DFT results

Crystal	Space group	System	Functional	Result
cubic monocalcium silicate perovskite	-	-1.5% uniaxial strain parallel to [001]	rigid-ion Morse (force field)	energy relative to the unstrained structure 1.006 meV/atom; uniaxial normal stress (compression negative) -2.241 GPa
rock-salt cadmium monosulfide	-	-4.5% (110) biaxial strain	DFT (r2SCAN)	energy relative to the unstrained structure 40.27 meV/atom; average in-plane stress (tensile positive) -7.096 GPa
Mg3Sn3Se2Te4	C2/m	+1% uniaxial strain parallel to [001]	DFT (PBEsol)	energy relative to the unstrained structure 0.420 meV/atom; uniaxial normal stress (compression negative) 0.499 GPa
Ta5Pd2	I4/mmm	+3.6% uniaxial strain along [100]	EAM (force field)	energy relative to the unstrained structure 7.046 meV/atom; uniaxial normal stress (compression negative) 3.757 GPa
SnCd3SeTe3	Amm2	+4.5% shear strain between [100] and [010]	r2SCAN-L	energy relative to the unstrained structure 2.117 meV/atom; τ 0.411 GPa
Cs2UO2Cl4 (caesium uranyl chloride)	C2/m	+4.5% (010) biaxial strain	DFT (PBEsol)	energy relative to the unstrained structure 8.077 meV/atom; average in-plane stress (tensile positive) 0.912 GPa
Co3AgCu4	Cm	applied [100]–[010] shear of +1.12%	EAM (force field)	energy relative to the unstrained structure 0.152 meV/atom; τ 0.349 GPa
InGa5P2Sb4	P3m1	-1.5% (0001) biaxial strain	SOGGA	energy relative to the unstrained structure 5.054 meV/atom; average in-plane stress (tensile positive) -1.981 GPa
keatite (silicon(IV) oxide)	-	+0.75% uniaxial strain parallel to [001]	CHGNet 0.3.0 (machine-learned potential)	energy relative to the unstrained structure 0.073 meV/atom; uniaxial normal stress (compression negative) 0.226 GPa
MgV2P2O10	C2/m	+2% uniaxial strain parallel to [010]	PET-OMat-S (machine-learned potential)	energy relative to the unstrained structure 3.548 meV/atom; uniaxial normal stress (compression negative) 4.504 GPa
C4H16B5NO11	P1	-1.5% (001) biaxial strain	r2SCAN+D3(BJ)	energy relative to the unstrained structure 0.319 meV/atom; average in-plane stress (tensile positive) -0.450 GPa
ordered GeSe0.5Te0.5	-	isolated sheet, -1.5% in-plane biaxial strain	vdW-DF-cx	energy relative to the unstrained structure 4.180 meV/atom; mean normal membrane stress (tension positive) -1.006 N/m
LaPtAu2	C2/c	+2.4% uniaxial strain parallel to [100]	MACE-MPA-0 (machine-learned potential)	energy relative to the unstrained structure 2.419 meV/atom; uniaxial normal stress (compression negative) 1.422 GPa
Li2O	Pnma	+3% biaxial strain in the (100) plane, other dimensions held	SevenNet-l3i5+D3(BJ) (machine-learned potential)	energy relative to the unstrained structure 7.025 meV/atom; average in-plane stress (tensile positive) 4.719 GPa
Cu6Hf2TaAs6	P-31m	+1.5% biaxial strain in the (11-20) plane	PET-OMAD-S (machine-learned potential)	energy relative to the unstrained structure 3.313 meV/atom; average in-plane stress (tensile positive) 2.127 GPa
fcc elemental iron	Fm-3m	-1% uniaxial strain parallel to [110]	MEAM (force field)	energy relative to the unstrained structure -12.47 meV/atom; uniaxial normal stress (compression negative) 3.670 GPa